Calculated properties

## MoSi3C4 (space group P3m1)
DFT-PBE results
heat of formation: 0.02 eV atom⁻¹

## MgScB₄ (space group #47)
PET-OMAD-S (machine-learned potential) results
bulk elastic modulus: 164 GPa

## cubic barium fluoride
PET-OMAD-S (machine-learned potential) results
isotropic aggregate VP: 4.318 km s⁻¹
polycrystalline transverse sound velocity: 2.108 km s⁻¹
ΘD (elastic): 262.1 K
experiment: longitudinal speed of sound 4.342 km/s (fluorite, 298 K, Hill average, pulse superposition), transverse speed of sound 2.28 km/s (fluorite, polycrystal), Debye temperature 286 K (fluorite, low-temperature limit)

## löllingite (iron diarsenide), +3% uniaxial strain along [100], other dimensions held
DFT-r2SCAN results
remark: doubtful
direction-averaged hole mass mh (harmonic mean): 0.708 m₀

## TiMo (space group Pm-3m)
DFT-PBEsol results
density: 7.818 g cm⁻³
average nearest-neighbour interatomic distance: 2.707 Å
unit-cell parameter a: 3.126 Å
average Ti-site bond length (8 nearest neighbors): 2.707 Å

## MoB (space group P-6m2), on the lattice of MoC
DFT-PBEsol results
average nearest-neighbour interatomic distance: 2.182 Å
average B-site bond length (6 nearest neighbors): 2.182 Å

## copper (space group #225), +2.25% biaxial strain in the (001) plane
SevenNet-l3i5 (machine-learned potential) results
E(ε) − E(0): 3.225 meV atom⁻¹
⟨σ∥⟩ (tension positive): 1.785 GPa

## TiAlCu₂ (space group #99)
DFT-PBEsol results
density: 6.255 g cm⁻³
average nearest-neighbour interatomic distance: 2.528 Å
unit-cell parameter a: 2.884 Å
c: 6.446 Å
average Al-site bond length (10 nearest neighbors): 2.698 Å

## barium nitride hydride (space group #166)
DFT-PBEsol results
heat of formation: -0.59 eV atom⁻¹

## FeAg (space group #123)
DFT-PBEsol results
density of states N(E) averaged over approximately EF ± 0.4 eV: 0.910 states/eV per atom
spin polarization near the Fermi level: -66.89 %
largest atomic spin magnetic moment: 2.799 μB

## CoNiSi₄ (space group #166)
DFT (LDA) results
density of states N(E) averaged over approximately EF ± 0.2 eV: 0.182 states/eV per atom

## B1 magnesium oxide, +1.12% shear strain between [001] and [110]
r2SCAN+D4 results
E(ε) − E(0): 0.569 meV atom⁻¹
shear stress: 1.795 GPa